{"formula": "ZnRhRuTi", "case": "(110) surface slab, about 8 Å thick, with Pd for the outermost Rh", "xc": "r²SCAN", "calculated VBM–CBM gap [eV]": 0.0}